DFT results

[r2SCAN+rVV10] single-layer α-In2Se3-structured Al2SeTe2 with atomic planes Te/Al/Se/Al/Te from the bottom up, coherent polarization switching at fixed lattice, from fourfold-coordinated metal at the bottom and sixfold at the top, s = path length over all atoms (remark: not checked against measurements): energy with respect to the initial configuration at s = 2.04 Å = 114.4 meV per 5-atom cell, energy with respect to the initial configuration at s = 2.29 Å = 114.9 meV per 5-atom cell